1. Nb₆Mo₄CoRu intermetallic in I4/mmm: r²SCAN+rVV10 average DOS within approximately ±0.4 eV of the Fermi level 0.668 states/eV per atom, spin polarisation in the vicinity of the Fermi level 10.22 %, highest spin magnetic moment among all atomic sites 1.652 Bohr magnetons
2. zirconium gallium iron nitride (Zr₆Ga₂FeN₃) in C2/m: HSE06 hybrid DFT average DOS within approximately ±0.4 eV of the Fermi level 0.309 states/eV per atom, spin polarisation in the vicinity of the Fermi level 10.87 %, highest spin magnetic moment among all atomic sites 3.013 Bohr magnetons
3. zirconium vanadium chromium germanide (Zr₄V₃CrGe₄) in C2/m, at 15 GPa: DFT-LDA average DOS within approximately ±0.4 eV of the Fermi level 0.491 states/eV per atom
4. La₈AgAuAl₂ intermetallic in I4/mmm, +4.5% [100]/[001] shear strain: HSE06 hybrid DFT average DOS within approximately ±0.4 eV of the Fermi level 0.776 states/eV per atom, ΔE vs. the undeformed cell 5.712 meV/atom, τ 1.326 GPa
5. V₂Pd₈NiRu intermetallic in C2/m, +1.6% strain applied along the [010] axis: HISS average DOS within approximately ±0.4 eV of the Fermi level 0.617 states/eV per atom
6. Co₂Ni intermetallic in P-3m1: vdW-DF2 average DOS within approximately ±0.4 eV of the Fermi level 1.278 states/eV per atom, spin polarisation in the vicinity of the Fermi level -67.18 %, highest spin magnetic moment among all atomic sites 1.663 Bohr magnetons
7. BaCdAu₂Ag intermetallic in F222: HISS average DOS within approximately ±0.4 eV of the Fermi level 0.352 states/eV per atom
8. HfZr3Se6Te2 in P3m1, -0.75% biaxial strain in the (0001) plane: HSEsol average DOS within approximately ±0.4 eV of the Fermi level 0.144 states/eV per atom
9. SrMgAl₄ intermetallic in Cmmm: PBEsol+D3(BJ) average DOS within approximately ±0.4 eV of the Fermi level 0.472 states/eV per atom
10. monoclinic Nb₆C₅ in C2/m: HSE06 hybrid DFT average DOS within approximately ±0.4 eV of the Fermi level 0.291 states/eV per atom
11. yttrium gold telluride (Y₂Au₂Te) in Amm2: DFT-LDA average DOS within approximately ±0.4 eV of the Fermi level 0.808 states/eV per atom
12. chromium tungsten antimonide (Cr₃WSb₈) in P422, -3.6% (110) biaxial strain: DFT-LDA average DOS within approximately ±0.4 eV of the Fermi level 0.742 states/eV per atom, spin polarisation in the vicinity of the Fermi level 23.16 %, highest spin magnetic moment among all atomic sites 2.581 Bohr magnetons